[HSE06 on r2SCAN geometries] a-InGaZnO4, Zn atom (with a share of the trapped electrons; neighbours O at 1.97 and 2.07 Å; H at 2.02 Å; nearest metal In at 2.75 Å; 1.91 Å from the defect) at an O vacancy holding one H (charge -1; as H on metal; the missing O was bonded to 1 Ga and 2 Zn; nearest metals Ga at 1.7 Å, Zn at 1.9 Å, Zn at 2.1 Å, Ga at 3.2 Å and Ga at 3.6 Å) (remark: such values missed their lab check; a learned potential made the glass; it may ionize in a larger cell; metals trap two of the electrons, and in HSE06 such forms are almost never as stable as charge +1): ⁶⁷Zn quadrupolar coupling constant C_Q = 25.4 MHz, EFG asymmetry parameter η = 0.84